- KCaBiI6 in P312, (11-20) surface, 3.9 Å film: PBEsol CBM depth below vacuum 4.10 eV